[r2SCAN meta-GGA] intermetallic BaIr(0001) in R-3m: H adsorption energy (r2SCAN) = -0.334 eV, DFT-r2SCAN CO adsorption energy = -0.79 eV, atomic hydrogen adsorption energy minus CO adsorption energy from the r²SCAN meta-GGA = 0.46 eV
[r2SCAN meta-GGA] Y2MnSi2 in C2/m, (20-1) surface: H adsorption energy (r2SCAN) = -0.49 eV, N adsorption energy (r2SCAN) = -1.47 eV, E_ads(H) − E_ads(N) (r2SCAN) = 0.98 eV
[r2SCAN meta-GGA] η2-CuAl in C2/m: H adsorption energy (r2SCAN) = -0.208 eV
[r2SCAN meta-GGA] SrAg2Sn2 in I4/mmm, (103) surface: H adsorption energy (r2SCAN) = 0.03 eV, Cl adsorption energy (r2SCAN) = -1.76 eV, E_ads(H) − E_ads(Cl) (r2SCAN) = 1.78 eV
[r2SCAN meta-GGA] lanthanum germanide La3Ge5 in Fdd2: H adsorption energy (r2SCAN) = -0.318 eV, DFT-r2SCAN CO adsorption energy = -1.17 eV, atomic hydrogen adsorption energy minus CO adsorption energy from the r²SCAN meta-GGA = 0.86 eV
[r2SCAN meta-GGA] orthorhombic MnNiGe(2 1 0): H adsorption energy (r2SCAN) = -0.709 eV, DFT-r2SCAN CO adsorption energy = -1.46 eV, atomic hydrogen adsorption energy minus CO adsorption energy from the r²SCAN meta-GGA = 0.76 eV
[r2SCAN meta-GGA] TiPdGe in Pnma, (210) surface: H adsorption energy (r2SCAN) = -0.55 eV
[r2SCAN meta-GGA] intermetallic Pt2Au13 in P-1: H adsorption energy (r2SCAN) = -0.48 eV, DFT-r2SCAN OOH adsorption energy = 4.007 eV, atomic hydrogen adsorption energy minus OOH adsorption energy from the r²SCAN meta-GGA = -4.49 eV